Calculated properties

At the DFT-LDA level, MnCo3 (Pm-3m) (remark: not the ground state; doubtful: it includes the strain energy of another functional's geometry) shows an energy difference ΔE with respect to the Pmmm phase of 2.68 meV per atom.